Simulation summary

* CuGaSeTe (space group R3m): r2SCAN+rVV10 (remark: doubtful) average electron speed at the Fermi level 3.731 10⁵ m/s
* B11 TiAg (space group P4/nmm), +1.6% uniaxial strain along [110]: HSE06 (remark: doubtful) average electron speed at the Fermi level 5.327 10⁵ m/s
* HfTe (space group P4/nmm), +3.6% biaxial strain in the (001) plane, other dimensions held: LDA (VWN) (remark: doubtful) average electron speed at the Fermi level 2.846 10⁵ m/s
* TaCu intermetallic (space group P4/mmm): AM05 (remark: doubtful) average electron speed at the Fermi level 4.742 10⁵ m/s
* ordered PbTe0.5Se0.5 (space group P4/mmm): WC (remark: doubtful) average electron speed at the Fermi level 3.930 10⁵ m/s
* CuPt intermetallic (space group Pmma): r²SCAN (remark: doubtful) average electron speed at the Fermi level 3.664 10⁵ m/s
* Ti3Sn intermetallic (space group Pm-3m), +3.38% shear strain between [110] and [001]: r²SCAN (remark: doubtful) average electron speed at the Fermi level 1.894 10⁵ m/s
* HgSbAs (space group P3m1): PBEsol+D3 (remark: doubtful) average electron speed at the Fermi level 8.539 10⁵ m/s